Simulation summary

| Crystal | Case | Functional | Remark | Average O–host bond length in the topmost atomic layer [Å] | Average oxygen–host bond distance in the fourth atomic layer [Å] |
|---|---|---|---|---|---|
| clean (110)-oriented AlAs surface | neutral O atom on As's site, periodic surface cell, 1.36 nm² | r2SCAN+rVV10 | includes a rearrangement of the surface | 1.87 | 1.91 |